First-principles data

Task: estimate the r²SCAN result for trigonal Cs2Sc2Sb2O7 in P-3m1.
Answer: average net Bader charge per Cs atom 0.86 e, average net Bader charge per Sc atom 2.04 e, average net Bader charge per Sb atom 1.81 e and average net Bader charge per O atom -1.35 e